[PET-OMAD-S (machine-learned potential)] Mo2Ru2CN (Imm2, orthorhombic) (remark: without LO-TO splitting): highest zone-center phonon = 620 cm⁻¹
[PBEsol+D3(BJ)] La3AlO (Pm-3m, cubic), +3.38% shear, axes [110] and [001] (remark: without LO-TO splitting): highest zone-center phonon = 405 cm⁻¹
[HSE06] Ca4N2ClI (P-6m2), -3% uniaxial strain along [11-20] (remark: without LO-TO splitting): highest zone-center phonon = 512 cm⁻¹
[r²SCAN] In3GaAlN5 (R3m) (remark: without LO-TO splitting): highest zone-center phonon = 782 cm⁻¹